DFT results

diffusion of the pair of substitutional Ge and a vacancy on Si sites along the Σ5 (310)[001] symmetric tilt grain boundary in diamond-cubic Si, charge 0
functional: GGA-PBEsol
remark: not checked against measurements; not relaxed in its magnetic state
segregation energy relative to the same defect in bulk Si (negative = favorable): -1.37 eV

amorphous In-Ga-Zn oxide (In:Ga:Zn = 1:1:2), O atom (of a hydroxyl; neighbours Zn at 1.98 Å (which has 5 O), Zn at 2.05 Å (4 O), In at 2.33 Å (6 O); H at 1.002 Å; 1.0 Å from the defect) at interstitial H (charge +1; as a hydroxyl; nearest metals Zn at 2.2 Å, Zn at 2.4 Å, Zn at 2.5 Å, Ga at 2.5 Å and In at 2.7 Å)
functional: r²SCAN
remark: not checked against measurements; a learned potential made the glass; without the cell's charged background, about 0.2 eV higher per unit of positive charge; with the core hole its sign may differ
initial-state O 1s binding energy relative to the average for oxygen in the defect-free film: 0.78 eV
O 1s binding energy shift in the initial-state approximation, relative to the same atom without the defect: 1.15 eV

rutile-type TiO₂ with 6 Ge substituted for Ti per 8 formula units, one quasi-random cell, stress-free, space group Imm2
functional: DD-PBE0 on r2SCAN+rVV10 geometries
remark: not checked against measurements
computed band gap Eg: 3.8 eV

the aqueous cleavage of the Si-O bond of Si(OH)2F-OSiH3 (a cluster model of SiO2) by HCl, 3 further explicit waters, etchant at 1 mol/L, its parts already together, an alternative to the lowest path found, associative path
functional: ωB97M-V/C-PCM//B3LYP-D4
remark: this method missed its lab check
Gibbs free energy of activation ΔG‡ at 25 °C for the greatest climb from the reactants or any previously reached minimum: 88.3 kJ mol⁻¹

GaSe-type AlS monolayer on a polar α-In₂Se₃ monolayer, 2×2 on √3×√3 cells, rotated by 30°, the polar layer strained to fit, the polar layer's dipole towards GaSe-type AlS, which lies on its fourfold side
functional: HSE06 on r2SCAN+rVV10 geometries
remark: not checked against measurements
valence band maximum relative to the vacuum above (at 0.53 of the way from Γ to K in the supercell's folded zone): -5.653 eV
proportion of the valence-band-edge state localised in layer 1 from the bottom: 100 %
proportion of the valence-band-edge state localised in layer 2 from the bottom: 0.00 %
E_CBM at the supercell Γ point with the upper vacuum level set to zero: -4.136 eV
fraction of the CBM state localized on layer 1 from the bottom: 97 %
fraction of the CBM state localized on layer 2 from the bottom: 3 %

hafnon (HfSiO₄), O-site vacancy complexed with an O-site vacancy (V_{O}–V_{O}), energetically preferred configuration in each charge state
functional: HSE
remark: a charge isn't stable at this strain; not checked against measurements
strain-induced shift in formation energy under -2% in-plane biaxial strain on (001), q = +2, EF = E_VBM: 72 meV

protonation of adsorbed acac by H₂O* to form Hacac* and OH* on Ir(111), Hacac: acetylacetone (enol), acac: acetylacetonate
functional: RPBE//rev-vdW-DF2
remark: not checked against measurements
surface reaction energy ΔE, each adsorbate in its own cell: 0.52 eV

reaction Al(CH₃)₃* + TaBr₅* → Al(CH₃)₃Br* + TaBr₄* on the Al-terminated Al₃Ta(110) surface
functional: RPBE//rev-vdW-DF2
remark: close to its periodic image, so may depend on the cell's size; only an estimate, as no saddle converged; further bonds break past the saddle
activation barrier with respect to the separately adsorbed reactants: 1.01 eV

cubic zinc-blende GaN with 16.7% of the cations substituted by B, relaxed lattice parameters and positions (zero stress), one Ga₄₀B₈N₄₈ SQS, no configurational averaging
functional: r²SCAN
remark: not checked against measurements
a: 4.353 Å

fluorinated (0001)-oriented alpha-phase Al₂O₃, fluorine areal density 10.2×10¹⁴ cm⁻², reaction AlBr2* + F* + HBr(g) → AlBr3* + HF(g) at a top Al atom (originally bonded to 3 F and 3 O), restructured surface, 1.37 nm² supercell
functional: ωB97M-V//r2SCAN+rVV10
remark: not checked against measurements; a state may be metastable; the starting site has a lower form; the surface has many rebuilt forms, and lower ones may exist
ligand uptake energy (negative = exothermic): 0.41 eV

SiF* + H* → HF* + Si* step on the Si-terminated (112) facet of tetragonal WSi₂
functional: rev-vdW-DF2
remark: not checked against measurements; the surface itself rearranges
surface reaction energy ΔE, each adsorbate in its own cell: 1.44 eV

α-quartz SiO2 in P3221, S on O's site next to a vacancy of Si, charge +2
functional: r²SCAN
remark: such values missed their lab check; an unsure alignment
Si 2p EB(defective) − EB(pristine) in the initial-state picture for an atom 3.4 Å from the defect centre: 1.88 eV
Si 2p EB(defective) − EB(pristine) in the initial-state picture for an atom 3.5 Å from the defect centre: 1.33 eV
Si 2p EB(defective) − EB(pristine) in the initial-state picture for an atom 3.9 Å from the defect centre: 1.88 eV
Si 2p EB(defective) − EB(pristine) in the initial-state picture for an atom 4.3 Å from the defect centre: 1.47 eV
O 1s EB(defective) − EB(pristine) in the initial-state picture for an atom 4.6 Å from the defect centre: 3.84 eV
Si 2p EB(defective) − EB(pristine) in the initial-state picture for an atom 4.7 Å from the defect centre: 1.83 eV

cubic Mo in Im3̄m, #229, shear plane (001), shear direction [100], remaining stresses zero
functional: r²SCAN
E_strain at shear strain γ = 21%: 226.2 meV per atom
E_strain at shear strain γ = 24.5%: 304.9 meV per atom
E_strain at shear strain γ = 26.2%: 348.6 meV per atom
E_strain at shear strain γ = 28%: 392.9 meV per atom

gas-phase dissociative ionization e⁻ + TiF(NMe2) → TiF⁺ + NMe2 + 2 e⁻
functional: CCSD(T)//ωB97X-D3(BJ)
remark: not checked against measurements
minimum energy thermochemically required for the reaction at 0 K: 10.72 eV

Cl atom loss from gaseous SnCl₂I₂ to form SnClI₂
functional: PBE0-D3(BJ)//ωB97X-D3(BJ)
remark: not checked against measurements
D_0: 3.36 eV

zinc-blende AlAs in F4̄3m, #216, N atom occupying an As lattice site (N_{As}), charge state q = 0
functional: GGA-PBEsol
nearest-neighbor N–Al distance (4 Al atoms): 2.03 Å
N–Al bond-stretching stiffness for each of the 4 Al atoms closest to N: 3.3 eV/Å²